Q: What does r²SCAN give for La4O8S2 (C2)?
A: The magnetization M is 0.00 μ_B/atom.

Task: estimate the r²SCAN result for TiFeBe4 (P-6m2).
Answer: magnetization M 0.00 μ_B/atom

Q: What does optB86b-vdW give for CdSb4Te7 (P-3m1)?
A: The magnetization M is 0.00 μ_B/atom.

Q: What does HSE give for Li5Mg2Bi3 (Imm2)?
A: The magnetization M is 0.00 μ_B/atom.

Q: What does r²SCAN give for AsFeSb (P2/m)?
A: The magnetization M is 0.15 μ_B/atom.

Task: estimate the GGA-PBE result for Cl5CsLi4 (Pmmn).
Answer: magnetization M 0.00 μ_B/atom

Q: What does HSE give for BiF6Lu (P-6)?
A: The magnetization M is 0.00 μ_B/atom.

Task: estimate the GGA-PBE result for LaLuS3 (Cmcm).
Answer: magnetization M 0.00 μ_B/atom